DFT results

LaAlS3 (R-3c); PBEsol+D3; computed band gap: 1.26 eV